Computed values

Calculations on the band of the antisymmetric Sn-C stretch of CH3 bonded to Sn (one mode per cell) at the reacting site after the step O-SnMe3* + H2O → O-SnMe2(OH)* + CH4 (earlier: SnMe4 binds at O-H and loses Me as CH4) on amorphous InGaZnO4 with a surface OH density of 6.9 nm⁻² (1.2 nm² supercell) with PBEsol (remark: not checked against measurements; one small patch, and a learned potential made the glass; another conformer than in r2SCAN+rVV10; the product may have lower forms) yield an integrated IR absorption intensity per cell, polarised along the surface normal of 0.8 km/mol.

Calculations on the band of the bend of SiH bonded to two Ge and Si (the higher in wavenumber of 2 such; one mode per cell) at the reacting site before the step Cl* + H* → HCl(g) (at neighbouring atoms of two dimers in one row (Si-Cl and Si-H)) on otherwise clean Si0.25Ge0.75(001)-2×1 (2.5 nm² supercell) with rev-vdW-DF2 (remark: not checked against measurements) yield an integrated IR absorption intensity per cell, polarised along the surface normal of 0.0 km/mol.

With PBEsol, we obtain for the band of the O-H stretch of OH bonded to Si (2 modes per cell) at the reacting site before the step O-H* + HfCl4 → O-HfCl3* + HCl on α-cristobalite SiO2(101) with 2.4 trimethylsilyl-capped oxygen atoms and 2.4 OH groups per nm² (1.6 nm² supercell) (remark: not checked against measurements; one of several forms of this termination; rough, from few k-points) an infrared band strength per cell, summed over the two in-plane axes of 400 km/mol.

With rev-vdW-DF2, we obtain for the band of the antisymmetric Si-N stretch of NH bonded to two Si (one mode per cell) at the reacting site before the step Ru(dmbd)(CO)3 → Ru(dmbd)(CO)2* + CO (dmbd = 2,3-dimethylbutadiene) on β-Si3N4(0001) with 6.0 NH2 and 6.0 NH per nm² (1.5 nm² cell) (remark: not checked against measurements; less sure, as it couples to atoms that were held) an integrated IR absorption intensity per cell, polarised along the surface normal of 3.4 km/mol.